When monoclinic MoNbS₃ [P2₁/m] (applied [001]–[010] shear of +1.5%) is calculated with WC, the density of states N(E) averaged over approximately E_F ± 0.2 eV is 0.354 states/eV per atom.
We ran r²SCAN on monoclinic Sn₄CuAu₃ [P2/m] (-1% strain applied along the [001] axis) and found that its density of states N(E) averaged over approximately E_F ± 0.2 eV is 0.316 states/eV per atom, its E_strained − E_unstrained is 0.391 meV/atom and its uniaxial stress σ (positive in tension) is -0.615 GPa.
When Hf3P2Se2S [Amm2] is calculated with PBE, the density of states N(E) averaged over approximately E_F ± 0.2 eV is 0.162 states/eV per atom.
We ran r²SCAN on CsCl-type ScMg and found that its density of states N(E) averaged over approximately E_F ± 0.2 eV is 1.060 states/eV per atom and its average electron speed at the Fermi level is 3.631 10⁵ m/s.
When hexagonal NbTaP₂ [P6̄m2] is calculated with TPSS, the density of states N(E) averaged over approximately E_F ± 0.2 eV is 0.176 states/eV per atom.
When a 2D sheet of vanadium(IV) selenide (VSe₂) is calculated with LDA, the density of states N(E) averaged over approximately E_F ± 0.2 eV is 0.815 states/eV per atom.
We ran PBE on tetragonal NiTaHfSi₂ [I4̄m2] and found that its density of states N(E) averaged over approximately E_F ± 0.2 eV is 0.855 states/eV per atom.
When orthorhombic ReW [Cmmm] (under biaxial strain of +1% in the (100) plane) is calculated with r²SCAN, the density of states N(E) averaged over approximately E_F ± 0.2 eV is 0.767 states/eV per atom, the average electron speed at the Fermi level is 7.217 10⁵ m/s, the E_strained − E_unstrained is 4.652 meV/atom and the average of the two in-plane principal stresses (tension taken as positive) is 4.767 GPa.
We ran optB88-vdW on monoclinic KBSe₂ [Cm] (under an applied pressure of 5 GPa) and found that its density of states N(E) averaged over approximately E_F ± 0.2 eV is 0.357 states/eV per atom and its average electron speed at the Fermi level is 3.729 10⁵ m/s.
When tetragonal Co₃RhFe₄ [P4/mmm] is calculated with PBEsol, the density of states N(E) averaged over approximately E_F ± 0.2 eV is 0.814 states/eV per atom, the spin polarization near the Fermi level is -60.97 %, the G_VRH is 90.52 GPa, the Young's modulus E in the Hill approximation is 238.8 GPa, the elastic constant C11 is 369.3 GPa and the elastic constant C12 is 96.81 GPa.
When monoclinic PtCoFe [C2/m] (under biaxial strain of +3% in the (100) plane) is calculated with PBEsol, the density of states N(E) averaged over approximately E_F ± 0.2 eV is 0.967 states/eV per atom, the spin polarization near the Fermi level is -65.46 %, the maximum local spin moment is 2.788 μ_B and the average of the two in-plane principal stresses (tension taken as positive) is 10.64 GPa.
When trigonal Sn₂TiS₃Se₃ [P3m1] is calculated with rev-vdW-DF2, the density of states N(E) averaged over approximately E_F ± 0.2 eV is 0.091 states/eV per atom.